Calculated properties

formula & symmetry & case & theory & remark & result \\
\hline
amorphous In-Ga-Zn-O (In:Ga:Zn = 1:1:4) & - & O atom (bonded to 1 Ga and 3 Zn; to 1 In, 1 Ga and 2 Zn without the defect; 3.53 Å from the defect) at interstitial H (charge +1; as a hydroxyl; nearest metals Zn at 2.3 Å, Zn at 2.4 Å, Zn at 2.4 Å, Zn at 2.6 Å and Zn at 2.7 Å) & HSE06 on r²SCAN geometries & such values missed their lab check; a learned potential made the glass; includes a lasting rearrangement of the glass & ¹⁷O C_Q 3.43 MHz \\
vacancy-compensated Be-doped ZrO2 (monoclinic, P21/c) with 3.12% Be on cation sites and 1.56% vacancies on O sites & - & Zr31BeO63 SQS supercell, one configuration, matched to the polar phase's (001) plane at 0% biaxial strain, own lowest-energy orientation & r²SCAN+rVV10 & not checked against measurements & mean static dielectric constant at fixed strain 19.6; static relative permittivity perpendicular to the film plane, strain held fixed, long axis along the normal and twofold axis lying in the plane 16.3; tr(ε_∞)/3 4.83; minimum principal static dielectric constant (clamped, constant strain) 16.1; second-largest principal static permittivity at constant strain 21.3; largest principal static relative permittivity ε^S 21.5 \\
CH2CH adsorbed on the Rh(111) surface precovered with 6.0 × 10^14 CH3C/cm² & - & surface cell area 1.01 nm² & r²SCAN+rVV10//rev-vdW-DF2 & the same calculation in rev-vdW-DF2 missed its lab check on clean surfaces; the slab's lower magnetic state isn't used & formation energy referenced to gas-phase CH4 and H2 1.95 eV; shift in adsorption energy vs. the clean surface (positive if weaker) 0.37 eV \\
amorphous Ga2O3 (a-Ga2O3) & - & O atom (neighbours Ga at 1.84 Å (which has 4 O), Ga at 1.90 Å (5 O), Ga at 1.91 Å (3 O); 3.06 Å from the defect) at an O vacancy (charge 0; the missing O was bonded to 3 Ga; nearest metals Ga at 1.5 Å, Ga at 1.7 Å, Ga at 2.2 Å, Ga at 3.3 Å and Ga at 3.5 Å), 1 eV broadening, energies calibrated against the measured ZnO peak & r²SCAN with a full core hole & not checked against measurements; a learned potential made the glass & peak absorption cross section at the oxygen K edge (1st peak out of 4) 0.94 Mb; O K-edge absorption cross section at the 2nd of 4 peaks 1.00 Mb; O K-edge XAS peak height (absolute cross section, 3rd of 4 peaks) 0.49 Mb; O K-edge NEXAFS peak height (absolute cross section, 4th of 4 peaks) 0.32 Mb \\
TiN(100) (clean surface) & - & reaction CoCp(CO)2 → Co(CO)2* + C5H5* (CoCp(CO)2 = dicarbonyl(cyclopentadienyl)cobalt), 1.16 nm² supercell & rev-vdW-DF2//r²SCAN+rVV10 & not checked against measurements & adsorbed-product state energy with respect to the isolated reactants -0.72 eV \\
reaction Ru(PhEt)(chd)(g) + 14 HCOOH(g) → Ru(s) + 28 CO(g) + 23 H2(g) & - & PhEt: ethylbenzene, chd: 1,3-cyclohexadiene & rev-vdW-DF2 & this method missed its lab check, putting depositions too far uphill & electronic reaction energy ΔE_r 34.65 eV; reaction Gibbs energy at 200 °C with all gaseous species at partial pressures of 1 bar 4.64 eV; reaction Gibbs energy at 300 °C with all gaseous species at partial pressures of 1 bar -0.36 eV; reaction Gibbs energy at 400 °C with all gaseous species at partial pressures of 1 bar -5.39 eV \\
unsupported 8-cation-layer ZrO2 (011) slab cleaved from the centrosymmetric orthorhombic Pbcn phase & - & indexed with a = 5.0 Å, b = 5.6 Å, c = 5.2 Å, coverage of 3 H2O per 38 Å² on each surface & PBEsol on r²SCAN+rVV10 geometries & the same calculation in r2SCAN+rVV10 missed its lab check; the Pbcn crystal isn't quite a minimum; rough, as the bare film leaves this phase & [E(slab + n H2O) − E(bare slab) − n E(H2O)]/n -1.288 eV \\
β-Si3N4 & P63/m & C on N's site next to interstitial O, charge +2, C1 symmetry, local vibrational mode: the highest of 2, shared by the defect's O and C & HSE06 at r²SCAN's lattice & - & harmonic vibrational frequency 1266 cm⁻¹ \\
D023-Ga3Zr & - & DFT-r2SCAN optimised crystal structure & PBEsol + Boltzmann transport with a constant mean free path & the same calculation in r2SCAN missed its lab check; so anisotropic that a polycrystal's value can lie far from the mean & 1/(e·abs(mean R_H)) at 295 K 3.96 ×10²² cm⁻³; μ_H/λ at 295 K (mean free path λ in nm) 0.878 cm²/(V s) \\
O/HfN(100) adlayer system with atomic O on the mixed Hf/N termination & - & surface cell area 1.03 nm² & harmonic free energies on r²SCAN+rVV10//rev-vdW-DF2 & not checked against measurements; rough, and ignores reactions; a lower bound, as no denser layer was counted & equilibrium adlayer density at 200 °C in 10 Pa O2 6.8 per nm²; equilibrium adlayer density at 300 °C in 10 Pa O2 6.8 per nm²; equilibrium adlayer density at 400 °C in 10 Pa O2 6.8 per nm² \\
Pca2₁ Hf0.5Zr0.5O2 with 6.25% Gd on cation sites, compensated by vacancies on 1.56% of O sites & - & (111) layer biaxially strained by +2%, one Hf15Zr15Gd2O63 quasirandom cell, no configurational averaging & r²SCAN+rVV10 & not checked against measurements & mean static dielectric constant at fixed strain 26.4; static relative permittivity ε_r along the film normal at constant strain 25.0; tr(ε_∞)/3 4.83; ε_a at fixed strain (static, long axis) 21.4; b-axis static k value at fixed strain 27.4; clamped static relative permittivity along the polar axis c 30.5 \\
amorphous In-Ga-Zn-O (In:Ga:Zn = 3:2:1) & - & In atom (neighbours O at 2.15, 2.18, 2.24, 2.24, 2.24 and 2.27 Å; nearest metal Ga at 3.16 Å; 5.03 Å from the defect) at an O vacancy holding one H (charge 0; as H on metal; the missing O was bonded to 1 In, 2 Ga and 1 Zn; nearest metals In at 1.8 Å, Ga at 2.0 Å, Zn at 2.2 Å, Ga at 2.5 Å and Ga at 3.5 Å) & LAK on r²SCAN geometries & a learned potential made the glass; it may ionize in a larger cell; this form is never the stable one in HSE06 & s-like net spin within the atom's PAW radius 0.002 electrons; p contribution to the atom's net spin in its projector augmented-wave (PAW) sphere 0.002 electrons; d spin density integrated over the atom's PAW sphere 0.001 electrons \\
OH-terminated amorphous SiO2 (4.1 OH nm⁻²) & - & phenylphosphonic acid adsorbed, 1.45 nm² supercell & transition-state theory on HSE06-D3(BJ)//r²SCAN+rVV10 & not checked against measurements; one patch of a glass that a learned potential made; the slab has a lower form & Arrhenius E_des for intact molecular desorption at 250 °C 1.76 eV; common logarithm of k_des in s⁻¹ for the molecularly adsorbed species leaving intact at 150 °C -1.1; common logarithm of k_des in s⁻¹ for the molecularly adsorbed species leaving intact at 250 °C 2.9; common logarithm of k_des in s⁻¹ for the molecularly adsorbed species leaving intact at 350 °C 5.6; common logarithm of k_des in s⁻¹ for the molecularly adsorbed species leaving intact at 450 °C 7.5 \\
interstitial H near the interface of SiO2 on the polar faces of 4H-SiC & - & 2.4 Å into the 4H-SiC from interface 2, the C face, (000-1), of 4H-SiC against SiO2, bonded to 1 C + 1 Si at charge +1, bonded to 1 C at charge -1 & hybrid DFT (HSE06) & one site in one model; this method missed its lab check & fixed-geometry 0 → -1 level above the valence-band edge of 4H-SiC 2.71 eV; Franck-Condon relaxation energy in charge state -1 after the vertical transition from 0 0.64 eV; fixed-geometry -1 → 0 level above the valence-band edge of 4H-SiC 1.45 eV; Franck-Condon relaxation energy in charge state 0 after the vertical transition from -1 0.63 eV; ΔQ (0/-1) 1.5 amu^½ Å \\
free-standing (001) slab of polar orthorhombic (Pca21) HfO2 with 6 cation layers & - & P along [001], 1×2 supercell, 2 each of OH⁻ on the (+) polar surface and H⁺ on the (−) polar surface, Hf-site doping with 2 Lu plus 1 O vacancy per 52 Å² supercell, Lu in cation layer 1 counted from the (+) surface & LDA on r²SCAN+rVV10 geometries & not checked against measurements; includes a lasting rearrangement of the host & solution energy (taking up bixbyite Lu2O3 and giving off monoclinic HfO2) -0.061 eV per Lu \\
amorphous In-Ga-Zn-O (In:Ga:Zn = 2:3:1) & - & Ga atom (bonded to 5 O; 2.40 Å from the defect) at an O vacancy holding two H (charge +2; as one H on metal and a hydroxyl; the missing O was bonded to 1 In and 2 Ga; nearest metals Ga at 2.0 Å, In at 2.0 Å, Ga at 2.5 Å, Zn at 3.5 Å and Ga at 3.5 Å) & HSE06 on r²SCAN geometries & such values missed their lab check; a learned potential made the glass & ⁷¹Ga NMR quadrupolar coupling parameter C_Q -15.2 MHz \\